Computed values

We ran r²SCAN on Na7TaAs4 (P-43m) and found that its electronic permittivity is 5.69. When cubic BiTeI (F4̄3m, #216) is calculated with r²SCAN, the electronic permittivity is 8.53. Experiment gives BiTeI (P3m1) an electronic permittivity of 19 (in the basal plane). We ran r²SCAN on Cs3LuGe3O9 (Cmcm) and found that its electronic permittivity is 2.94, its lowest optical vibration at Γ is 27 cm⁻¹ and its highest vibration at Γ, with the longitudinal shift is 901 cm⁻¹. When tetragonal Pb₂SnBrF₅ (P4mm, #99) is calculated with r²SCAN, the electronic permittivity is 4.21. When hexagonal Na₃TeF (P6₃/mmc, #194) is calculated with r²SCAN, the electronic permittivity is 3.81, the lowest optical vibration is 74 cm⁻¹, the highest vibration at Γ, with the longitudinal shift is 360 cm⁻¹ and the frequency of Na in step with its own copies is 173 cm⁻¹. We ran r²SCAN on rhombohedral NaBiF₄ (R3̄m, #166) and found that its electronic permittivity is 2.62, its lowest optical vibration is 85 cm⁻¹, its highest vibration at Γ, with the longitudinal shift is 449 cm⁻¹ and its frequency of Na with the other atoms held is 139 cm⁻¹. We ran r²SCAN on trigonal KSc(SO₄)₂ (P3̄, #147) and found that its electronic permittivity is 2.64. When trigonal CaThF₆ (P321, #150) is calculated with HSE06, the electronic permittivity is 2.44, the lowest optical vibration at Γ is -45 cm⁻¹ and the highest vibration at Γ, with the longitudinal shift is 528 cm⁻¹. When rhombohedral LiPO₃ (R3̄, #148) is calculated with r²SCAN, the electronic permittivity is 2.04. When rhombohedral KPd₂O₃ (R3̄m, #166) is calculated with r²SCAN, the electronic permittivity is 5.67, the lowest optical vibration at Γ is 100 cm⁻¹, the highest vibration at Γ, with the longitudinal shift is 600 cm⁻¹, the lowest polar vibration is 100 cm⁻¹ and the static birefringence is 1.06. When tetragonal TlInTe₂ is calculated with r²SCAN, the electronic permittivity is 11.22. When chalcopyrite CuAlSe2 (I-42d) is calculated with r²SCAN, the electronic permittivity is 6.96, the lowest optical vibration at Γ is 65 cm⁻¹ and the highest vibration at Γ, with the longitudinal shift is 388 cm⁻¹. When CuAlSe2 (I-42d) is measured, the electronic permittivity is 6.3 (chalcopyrite, from refractive index squared). When orthorhombic PbSnS₂ (Pmc2₁, #26) is calculated with r²SCAN, the electronic permittivity is 11.91. We ran r²SCAN on monoclinic Ac₂MgTiO₆ (P2₁/m, #11) and found that its electronic permittivity is 4.76, its lowest optical vibration is 40 cm⁻¹ and its highest vibration at Γ, with the longitudinal shift is 736 cm⁻¹. We ran r²SCAN on NaLiCl2 (P4/mmm) and found that its electronic permittivity is 2.58, its lowest optical vibration at Γ is 48 cm⁻¹, its highest vibration at Γ, with the longitudinal shift is 324 cm⁻¹, its width of negative permittivity between 30 and 330 cm⁻¹ is 183 cm⁻¹ and its lowest polar vibration is 48 cm⁻¹. When Sc(SCN)Cl2 (Pmc21) is calculated with r²SCAN, the electronic permittivity is 3.66. When scheelite-type PbWO4 (I41/a) is calculated with r²SCAN, the electronic permittivity is 4.57, the lowest optical vibration at Γ is 59 cm⁻¹ and the highest vibration at Γ, with the longitudinal shift is 918 cm⁻¹. Experiment gives PbWO4 (I41/a) an electronic permittivity of 4.3 (single crystal, in the basal plane, 293 K, infrared reflectivity oscillator fit). When lacroixite (NaAl(PO₄)F) is calculated with r²SCAN, the electronic permittivity is 2.47, the lowest optical vibration is 96 cm⁻¹, the highest vibration at Γ, with the longitudinal shift is 1173 cm⁻¹ and the frequency of Na in step with its own copies is 235 cm⁻¹. We ran r²SCAN on scheelite-type ScVO₄ and found that its electronic permittivity is 5.53, its lowest optical vibration is 185 cm⁻¹, its highest vibration at Γ, with the longitudinal shift is 914 cm⁻¹ and its width of negative permittivity between 770 and 1250 cm⁻¹ is 88 cm⁻¹. We ran r²SCAN on zinc-blende AlP and found that its electronic permittivity is 7.33, its lowest optical vibration at Γ is 439 cm⁻¹, its highest vibration at Γ, with the longitudinal shift is 500 cm⁻¹ and its polar coupling factor 1/ε∞ − 1/ε0 is 0.0312. In the lab, it shows an electronic permittivity of 7.54. When hexagonal BaAl(BO₃)F₂ (P6̄2c, #190) is calculated with r²SCAN, the electronic permittivity is 2.67, the lowest optical vibration at Γ is 80 cm⁻¹ and the highest vibration at Γ, with the longitudinal shift is 1384 cm⁻¹. We ran r²SCAN on orthorhombic RbAuSe (Cmcm, #63) and found that its electronic permittivity is 4.58. When tetragonal BaLa₂SiN₄ (I4̄2d, #122) is calculated with r²SCAN, the electronic permittivity is 7.49, the lowest optical vibration at Γ is 35 cm⁻¹, the highest vibration at Γ, with the longitudinal shift is 723 cm⁻¹ and the mean frequency of the polar vibrations is 70 cm⁻¹. We ran r²SCAN on trigonal HgAsO₃ (P3̄1m, #162) and found that its electronic permittivity is 4.17. We ran r²SCAN on rhombohedral ScAl₂CON (R3̄m, #166) and found that its electronic permittivity is 6.71, its lowest optical vibration is 116 cm⁻¹, its highest vibration at Γ, with the longitudinal shift is 833 cm⁻¹, its largest principal refractive index is 2.66 and its largest principal Born charge of Sc is 4.84 e. We ran GGA-PBEsol on cubic TaRuAs (F4̄3m, #216) and found that its electronic permittivity is 19.98, its lowest optical vibration at Γ is 180 cm⁻¹, its highest vibration at Γ, with the longitudinal shift is 303 cm⁻¹, its mean Born charge of Ru is -6.95 e and its largest principal refractive index is 4.47. When monoclinic NaLiZnCl₄ (Pc, #7) is calculated with r²SCAN, the electronic permittivity is 2.44. We ran r²SCAN on anti-Ruddlesden–Popper Ca4As2O (I4/mmm) and found that its electronic permittivity is 6.93, its lowest optical vibration at Γ is 107 cm⁻¹, its highest vibration at Γ, with the longitudinal shift is 471 cm⁻¹ and its mean frequency of the polar vibrations is 123 cm⁻¹. We ran r²SCAN on orthorhombic LiMgVO₄ (Cmcm, #63) and found that its electronic permittivity is 3.41, its lowest optical vibration at Γ is 116 cm⁻¹ and its highest vibration at Γ, with the longitudinal shift is 985 cm⁻¹. We ran r²SCAN on orthorhombic ordered Ba₀.₅Sr₀.₅Br₂ (Pmc2₁, #26) and found that its electronic permittivity is 3.47. We ran r²SCAN on RbCl5 (Cm) and found that its electronic permittivity is 3.07. We ran r²SCAN on hexagonal Sr₂PdTiO₆ (P6̄2c, #190) and found that its electronic permittivity is 6.21, its lowest optical vibration is -53 cm⁻¹, its highest vibration at Γ, with the longitudinal shift is 817 cm⁻¹, its largest principal refractive index is 2.62 and its largest principal Born charge of Ti is 8.06 e.